DFT results

Crystal & System & Theory & Remark & ⁷¹Ga QCC (C_Q) [MHz] \\
\hline
amorphous In-Ga-Zn-O (In:Ga:Zn = 1:3:2) & Ga atom (bonded to 4 O; 2.97 Å from the defect) at interstitial H (charge -1; as H on metal; nearest metals Ga at 1.6 Å, Zn at 2.0 Å, Ga at 2.6 Å, Ga at 2.9 Å and Ga at 3.0 Å) & HSE06 on r2SCAN geometries & such values missed their lab check; a learned potential made the glass; usually not the lowest form at this charge & -22.6 \\